uncovered (110) surface of TiO2 with the rutile structure, ordered monolayer of the phosphonic acid C11H26NO3P (R-PO(OH)2 → RPO3H* + H*, R = 11-aminoundecyl, H* on a surface anion), 2-molecule cell, 5.23 molecules/nm² / rev-vdW-DF2 (remark: this kind of calculation missed its lab check; sensitive to the slab's thickness; such tilts were far too large; not every molecule is bonded to the surface; protons moved, so the layer isn't quite the equation's product) / average chain tilt angle with respect to the surface normal: 24 °
bare CoSi2(111), ending in a Si-Co-Si trilayer, ordered monolayer of the amine C18H39N (R-NH2 → RNH2*, R = octadecyl), 5.47 molecules per nm², 2 per cell / rev-vdW-DF2 (remark: this kind of calculation missed its lab check; such tilts were far too large; not every molecule is bonded to the surface) / average chain tilt angle with respect to the surface normal: 0.5 °
4H-SiC(0001), with one OH on each top Si atom, ordered monolayer of the silanetriol C7H10O3Si (O-H* + R-Si(OH)3 → O-Si(OH)2R* + H2O, R = benzyl), 4.07 molecules per nm², 2 per cell / rev-vdW-DF2 (remark: this kind of calculation missed its lab check; on the hexagonally stacked one of this polytype's two terraces; such tilts were far too large; the silanes aren't cross-linked) / average chain tilt angle with respect to the surface normal: 16 °
bare (100) surface of TiC, ordered monolayer of the thiol C18H38S (R-SH → RS* + ½ H2, R = octadecyl), 2-molecule cell, 4.29 molecules/nm² / rev-vdW-DF2 (remark: this kind of calculation missed its lab check; such tilts were far too large) / average chain tilt angle with respect to the surface normal: 45 °
unmodified tantalum (110), ordered monolayer of C6H6O (R-OH → RO* + ½ H2, R = phenyl), 2-molecule cell, 3.72 molecules/nm² / rev-vdW-DF2 (remark: this kind of calculation missed its lab check; such tilts were far too large; a ring has leant over, and binds through its carbons) / average chain tilt angle with respect to the surface normal: 46 °
bare (0001) surface of α-Al2O3, ordered monolayer of the carboxylic acid C7HF5O2 (R-COOH → RCOO* + H*, R = pentafluorophenyl, H* on a surface anion), 2-molecule cell, 3.41 molecules/nm² / rev-vdW-DF2 (remark: this kind of calculation missed its lab check; such tilts were far too large) / average chain tilt angle with respect to the surface normal: 34 °
unmodified tungsten (110), ordered monolayer of the sulfonic acid C18H38O3S (R-SO3H → RSO3* + ½ H2, R = octadecyl), 2-molecule cell, 4.04 molecules/nm² / rev-vdW-DF2 (remark: this kind of calculation missed its lab check; such tilts were far too large) / average chain tilt angle with respect to the surface normal: 46 °
bare (110) surface of NiAl, ordered monolayer of the sulfonic acid C4H10O3S (R-SO3H → RSO3* + ½ H2, R = butyl), 2-molecule cell, 3.46 molecules/nm² / rev-vdW-DF2 (remark: this kind of calculation missed its lab check; such tilts were far too large) / average chain tilt angle with respect to the surface normal: 43.5 °
bare Ni(111), ordered monolayer of the carboxylic acid C5H10O2 (R-COOH → RCOO* + ½ H2, R = butyl), 5.5 molecules per nm², 2 per cell / rev-vdW-DF2 (remark: this kind of calculation missed its lab check; such tilts were far too large) / average chain tilt angle with respect to the surface normal: 28.5 °